rock salt MgO, Mg-site Ni (NiMg), charge state +2
functional: DFT-r2SCAN
remark: such values missed their lab check, which had only other elements; the frozen core may make Mg's shifts 10 to 20% too large
initial-state Mg 2p binding-energy shift from the perfect crystal (mean over 9 atoms 3.0 Å from the defect's centre): 0.75 eV
initial-state Mg 2p binding-energy shift from the perfect crystal (mean over 2 atoms 4.3 Å from the defect's centre): 0.82 eV